[transition-state theory on PBEsol with r2SCAN+rVV10's prefactor] isolated Cr adatom at the A-type step (square microfacet) of Al(111) (remark: the same calculation in r2SCAN+rVV10 missed its lab check on barriers): interlayer mass-transport rate per path, hopping mechanism, downward, at 25 °C = 4300 s⁻¹, interlayer mass-transport rate per path, hopping mechanism, downward, at 100 °C = 250000 s⁻¹, interlayer mass-transport rate per path, hopping mechanism, downward, at 250 °C = 2.5e+07 s⁻¹, interlayer mass-transport rate per path, hopping mechanism, downward, at 400 °C = 3.3e+08 s⁻¹